First-principles data

Experiment gives Rb2CrO4 (Pnma) a formation enthalpy of -338 kcal/mol (298 K).
Task: estimate the r2SCAN+rVV10 result for Rb2CrO4 (Pnma).
Answer: formation energy per atom -2.19 eV/atom

Q: What does r2SCAN+rVV10 give for cubic BAs(210) (remark: may be polar)?
A: The E_surf is 2.05 J/m2.

Task: estimate the RPBE result for epsilon-Fe3C(10-11).
Answer: energy of oxygen adsorption with the revised Perdew–Burke–Ernzerhof (RPBE) functional -0.20 eV, energy of carbon adsorption with the revised Perdew–Burke–Ernzerhof (RPBE) functional 1.73 eV and RPBE adsorption energy difference E_ads(C) − E_ads(O) 1.932 eV

Q: What does the study of a defect (r2SCAN+rVV10, against HSE06's band edges, with one trapped carrier's self-interaction removed) give for a Cu substitutional on Zn in ordered ZnTe0.5Se0.5 (P-4m2)?
A: The ΔH_f of the defect at E_F = E_VBM + E_g/2 in its most favorable growth limit is 0.15 eV.

Q: What does r2SCAN give for La2Au(001) (Pnma)?
A: The E_surf is 0.83 J/m2.

Task: estimate the HSE06 result for Cu3VSe2S2 (Cmm2).
Answer: cell volume per atom 21.5 Å³ per atom

Q: What does the study of a defect in HSE06 (with r2SCAN's lattice and size correction) give for Ge on Ho's site in Ba3Ho2O6 (I4/mmm) (remark: 4f levels left out)?
A: The HSE06 donor charge transition level below the conduction band minimum is 1.00 eV, the HSE06 defect acceptor level above the VBM is 2.99 eV and the HSE06 energy separation between the deepest defect level and the nearest band edge is 1.00 eV.

Task: estimate the r2SCAN result for TaWRe2 (Fm-3m).
Answer: cell volume per atom 15.7 Å³ per atom

Q: What does r2SCAN+rVV10 give for Si2BP (I-42d)?
A: The calculated density is 2.69 g cm⁻³, the energy relative to competing phases is 36 meV/atom and the cohesion energy is 5.08 eV/atom.

Q: What does r2SCAN give for KTi3NbO9 (Pmn21)?
A: The net magnetic moment μ is 0.00 μB per atom.

Task: estimate the learned potential, on a structure that it relaxed and DFT didn't result for SrRh4As3(001) (P4/mmm).
Answer: adsorption energy of CO predicted by a machine-learned interatomic potential on its own optimized structure, with no DFT optimization -0.38 eV

Task: estimate the r2SCAN result for Co4Rh(10-3) (P21/m).
Answer: E_surf 2.22 J/m2

Task: estimate the r2SCAN result for TaFeSi(112) (Pnma).
Answer: work function Φ 4.56 eV

Task: estimate the r2SCAN result for Mo11OsSi24 (P1).
Answer: calculated density 6.66 g cm⁻³, energy relative to competing phases 86 meV/atom and cohesion energy 5.44 eV/atom

Task: estimate the HSE06 result for Ba8Ti3Nb4O24 (P-3m1) (carriers: electrons) (remark: or more).
Answer: HSE06 electron effective mass along the heaviest direction 50 m_e

Q: What does r2SCAN give for Ga7Ta8ReF48 (P1)?
A: The formation energy per atom is -2.97 eV/atom.